DFT results

We ran ωB97X-D3(BJ) on the reactant complex of the gas-phase protolysis Mo((CH3)3CN)2(N(CH3)2)2 + H2O2 → Mo((CH3)3CN)2(N(CH3)2)(OOH) + HN(CH3)2 (singlet) and found that its scissile Mo–N bond distance is 2.00 Å, its Mayer bond order of the reaction's scissile Mo–N bond is 0.70, its scissile H–O bond distance is 0.99 Å, its Mayer bond order of the reaction's scissile H–O bond is 0.88, its d(Mo–O) for the bond formed by the reaction is 3.68 Å and its Mo-O MBO (bond formed on reaction) is 0.06.
When the reactant complex of the gas-phase ligand exchange Mo(N(CH3)2)4 + Al(CH3)3 → Mo(N(CH3)2)3(CH3) + Al(N(CH3)2)(CH3)2 (singlet) is calculated with ωB97X-V (remark: spin-contaminated), the scissile Mo–N bond distance is 2.11 Å, the Mayer bond order of the reaction's scissile Mo–N bond is 0.61, the scissile Al–C bond distance is 2.02 Å, the Mayer bond order of the reaction's scissile Al–C bond is 0.88, the d(Mo–C) for the bond formed by the reaction is 2.85 Å and the Mo-C MBO (bond formed on reaction) is 0.25.